Simulation summary

Al1 N1, Nᵢ–B(Al) center, charge +2, spin 1/2, about Cs symmetry, nucleus: N with 1 N at 1.40 Å and 3 Al at 1.90 to 2.09 Å, 1.4 Å from the atom with the most spin
functional: PBEsol on HSE06 geometries
a_iso(¹⁴N): 0.39 MHz
axial part b of the ¹⁴N hyperfine interaction (A∥ = a_iso + 2b): 7.83 MHz
C_Q(¹⁴N): 4.87 MHz
spin density integrated over the atom's Voronoi cell: 0.149 electrons

BN (F-43m), C on B's site next to a vacancy of B, charge +1, spin 3/2, about Cs symmetry, nucleus: N with 1 C at 1.45 Å and 2 B at 1.56 Å, 2.82 Å from the atom with the most spin
functional: PBEsol on HSE06 geometries
a_iso(¹⁴N): 13.4 MHz
axial part b of the ¹⁴N hyperfine interaction (A∥ = a_iso + 2b): 6.60 MHz
C_Q(¹⁴N): 2.31 MHz
spin density integrated over the atom's Voronoi cell: 0.374 electrons

sinoite (Si₂N₂O), point defect Cr(Si), charge -1, spin 3/2, about C1 symmetry, nucleus: N with 2 Si at 1.67 to 1.68 Å and 1 Cr at 1.91 Å, 1.91 Å from the atom with the most spin
functional: PBEsol on HSE06 geometries
a_iso(¹⁴N): -4.34 MHz
axial part b of the ¹⁴N hyperfine interaction (A∥ = a_iso + 2b): 0.60 MHz
C_Q(¹⁴N): -1.65 MHz
spin density integrated over the atom's Voronoi cell: 0.043 electrons

Ga1 N1, Si(Ga)–Cd(Ga) center, charge +1, spin 1/2, about C1 symmetry, nucleus: N with 3 Ga at 1.90 to 1.93 Å and 1 Cd at 2.13 Å, 3.53 Å from the atom with the most spin
functional: DD-PBE0 on HSE06 geometries
a_iso(¹⁴N): 2.19 MHz
axial part b of the ¹⁴N hyperfine interaction (A∥ = a_iso + 2b): 4.03 MHz
C_Q(¹⁴N): 0.61 MHz
spin density integrated over the atom's Voronoi cell: 0.076 electrons

β-Si₃N₄ (P6₃/m), point defect Bi(Si), charge 0, spin 1/2, about Cs symmetry, nucleus: N with 2 Si at 1.68 to 1.69 Å and 1 Bi at 2.09 Å, 3.48 Å from the atom with the most spin
functional: DD-PBE0 on HSE06 geometries
remark: this charge is never the stable one
a_iso(¹⁴N): 38.5 MHz
axial part b of the ¹⁴N hyperfine interaction (A∥ = a_iso + 2b): 8.19 MHz
C_Q(¹⁴N): -2.64 MHz
spin density integrated over the atom's Voronoi cell: 0.145 electrons